With r2SCAN meta-GGA, we obtain for ordered Hf<sub>0.5</sub>Zr<sub>2.5</sub>Ru<sub>2</sub> (P4/mmm) a mean Bader charge (Hf) of -0.28 e, a mean Bader charge (Zr) of 1.33 e and a mean Bader charge (Ru) of -1.59 e.

Calculations on Sr3CaV4O12 (P2/m) with r2SCAN+U yield a mean Bader charge (Sr) of 1.63 e, a mean Bader charge (Ca) of 1.64 e, a mean Bader charge (V) of 2.21 e and a mean Bader charge (O) of -1.28 e.

With r2SCAN+rVV10, we obtain for TlGaOS (Pca21) a mean Bader charge (Tl) of 0.55 e, a mean Bader charge (Ga) of 1.75 e, a mean Bader charge (O) of -1.33 e and a mean Bader charge (S) of -0.97 e.

Calculations on MgCu2-type HfMo<sub>2</sub> with r2SCAN meta-GGA yield a mean Bader charge (Hf) of 1.41 e and a mean Bader charge (Mo) of -0.70 e.

Calculations on Na<sub>2</sub>CuSb<sub>2</sub> (sodium copper antimonide) (C2/m) with r2SCAN+rVV10 yield a mean Bader charge (Na) of 0.82 e, a mean Bader charge (Cu) of -0.14 e and a mean Bader charge (Sb) of -0.75 e.

Calculations on C26H32N8O6S2 (P-1) with r2SCAN+rVV10 yield a mean Bader charge (C) of 0.30 e, a mean Bader charge (H) of 0.14 e, a mean Bader charge (O) of -1.30 e, a mean Bader charge (N) of -1.35 e and a mean Bader charge (S) of 3.13 e.

Calculations on La<sub>5</sub>Si<sub>2</sub>Bi (I4/mcm) with r2SCAN meta-GGA yield a mean Bader charge (La) of 1.04 e, a mean Bader charge (Si) of -1.70 e and a mean Bader charge (Bi) of -1.82 e.

Calculations on RbBe<sub>2</sub>InF<sub>8</sub> (rubidium beryllium indium fluoride) (C2/m) with r2SCAN meta-GGA yield a mean Bader charge (Rb) of 0.94 e, a mean Bader charge (Be) of 1.78 e, a mean Bader charge (In) of 2.25 e and a mean Bader charge (F) of -0.84 e.

With r2SCAN meta-GGA, we obtain for the La-Co-Al compound La<sub>2</sub>Co<sub>15</sub>Al<sub>2</sub> (R-3m) a mean Bader charge (La) of 1.38 e, a mean Bader charge (Co) of -0.39 e and a mean Bader charge (Al) of 1.54 e.

Calculations on UNb<sub>6</sub>Br<sub>18</sub> (uranium niobium bromide) (R-3) with r2SCAN+U yield a mean Bader charge (U) of 2.23 e, a mean Bader charge (Nb) of 1.24 e and a mean Bader charge (Br) of -0.54 e.

Calculations on the Ca-Y-Pt compound CaY<sub>2</sub>Pt<sub>9</sub> (R-3m) with r2SCAN meta-GGA yield a mean Bader charge (Ca) of 1.48 e, a mean Bader charge (Y) of 1.84 e and a mean Bader charge (Pt) of -0.57 e.

Calculations on LiLaMg<sub>2</sub>Ge<sub>2</sub> (lithium lanthanum magnesium germanide) (P-3m1) with r2SCAN meta-GGA yield a mean Bader charge (Li) of 0.85 e, a mean Bader charge (La) of 1.52 e, a mean Bader charge (Mg) of 1.49 e and a mean Bader charge (Ge) of -2.67 e.

Calculations on the V-Co compound V<sub>3</sub>Co<sub>5</sub> (Cmmm) with r2SCAN meta-GGA yield a mean Bader charge (V) of 0.95 e and a mean Bader charge (Co) of -0.57 e.

Calculations on Rb<sub>2</sub>NbBr<sub>5</sub>Cl (I4mm) with r2SCAN+rVV10 yield a mean Bader charge (Rb) of 0.87 e, a mean Bader charge (Nb) of 2.01 e, a mean Bader charge (Br) of -0.63 e and a mean Bader charge (Cl) of -0.62 e.

With r2SCAN meta-GGA, we obtain for Ni<sub>7</sub>GaSb<sub>2</sub> (nickel gallium antimonide) (I4/mmm) a mean Bader charge (Ni) of -0.13 e, a mean Bader charge (Ga) of 0.44 e and a mean Bader charge (Sb) of 0.24 e.

Calculations on Y<sub>4</sub>BeI<sub>5</sub> (yttrium beryllium iodide) (C2/m) with r2SCAN+rVV10 yield a mean Bader charge (Y) of 1.54 e, a mean Bader charge (Be) of -2.28 e and a mean Bader charge (I) of -0.78 e.

With r2SCAN+U+rVV10, we obtain for Mn<sub>2</sub>SnCl<sub>6</sub> (manganese tin chloride) (P-31m) a mean Bader charge (Mn) of 1.46 e, a mean Bader charge (Sn) of 1.39 e and a mean Bader charge (Cl) of -0.72 e.

With r2SCAN+U, we obtain for CsNaUCl<sub>6</sub> (cesium sodium uranium chloride) (P-31c) a mean Bader charge (Cs) of 0.91 e, a mean Bader charge (Na) of 0.89 e, a mean Bader charge (U) of 2.45 e and a mean Bader charge (Cl) of -0.71 e.

With r2SCAN meta-GGA, we obtain for Mg<sub>3</sub>Pt<sub>12</sub>Ge (magnesium platinum germanide) (P4/mmm) a mean Bader charge (Mg) of 1.66 e, a mean Bader charge (Pt) of -0.48 e and a mean Bader charge (Ge) of 0.80 e.

Calculations on ordered Zr<sub>0.5</sub>Ti<sub>0.5</sub>Br<sub>2</sub> (Cm) with r2SCAN+U+rVV10 yield a mean Bader charge (Zr) of 1.56 e, a mean Bader charge (Ti) of 1.20 e and a mean Bader charge (Br) of -0.69 e.

With r2SCAN meta-GGA, we obtain for Bi<sub>2</sub>GaO<sub>5</sub> (bismuth gallium oxide) (C2/c) a mean Bader charge (Bi) of 2.11 e, a mean Bader charge (Ga) of 1.93 e and a mean Bader charge (O) of -1.23 e.

Calculations on Li<sub>5</sub>TcO<sub>6</sub> (lithium technetium oxide) (C2/m) with r2SCAN meta-GGA yield a mean Bader charge (Li) of 0.90 e, a mean Bader charge (Tc) of 2.72 e and a mean Bader charge (O) of -1.20 e.

Calculations on BaLaNiO<sub>4</sub> (barium lanthanum nickel oxide) (I4mm) with r2SCAN+U yield a mean Bader charge (Ba) of 1.53 e, a mean Bader charge (La) of 2.11 e, a mean Bader charge (Ni) of 1.39 e and a mean Bader charge (O) of -1.26 e.

Calculations on the Cu-Ni-Sn compound Cu<sub>2</sub>NiSn (P4/mmm) with r2SCAN meta-GGA yield a mean Bader charge (Cu) of -0.06 e, a mean Bader charge (Ni) of -0.22 e and a mean Bader charge (Sn) of 0.35 e.